* SrYRh4 (space group F-43m): r2SCAN ⟨V_Bader⟩(Sr) 15.9 Å^3, ⟨V_Bader⟩(Y) 15.1 Å^3, ⟨V_Bader⟩(Rh) 19.5 Å^3
* C12H12AgNO3S (space group P21): r²SCAN+rVV10 electron density-of-states effective mass 3.5 m_0, effective DOS N_c (T = 300 K) 1.6e+20 cm⁻³, ΔE to next CB 0.33 eV, effective mass of a hole (m*_h) 16 m_0, valence-band density-of-states effective mass 8.9 m_0, effective density of states in the valence band at 300 K 6.7e+20 cm⁻³
* Sr2Au2In (space group P4/mbm): r2SCAN mean net atomic charge of Sr from Bader analysis 1.38 e, mean net atomic charge of Au from Bader analysis -1.18 e, mean net atomic charge of In from Bader analysis -0.39 e
* CsPbTmBr6 (space group P312): r²SCAN+rVV10 first-neighbor distance r(Tm–Br) 2.76 Å, first-neighbor distance r(Pb–Br) 3.01 Å, first-neighbor distance r(Cs–Br) 3.55 Å
* Sr2Au3In (space group Fmmm): r2SCAN first-neighbor distance r(Au–In) 2.73 Å, first-neighbor distance r(Sr–Au) 3.37 Å
* K2PbMgCl6 (space group P21/c): r²SCAN+rVV10 V_zz(Mg) 0.195 ×10²¹ V/m², (V_xx − V_yy)/V_zz at the Mg site 0.65, absolute value of the nuclear quadrupole coupling constant of magnesium 0.940 MHz, highest NQR transition frequency for Mg 0.264 MHz
* TlAg2CuF6 (space group P-1): r²SCAN+U magnitude of m_s(Cu) with SOC 0.78 Bohr magnetons
* Ca6Si2O (space group Fm-3m): HSE06 computed energy band gap 0.73 eV